DFT results

crystal & space group & case & method & maximum PF/τ at room temperature with a Seebeck coefficient of at least 100 μV/K in magnitude [×10¹⁰ W/(m K² s)] \\
\hline
orthorhombic BiCuSF2 & #63 & holes & HSE06 + spin-orbit coupling & 4.5 \\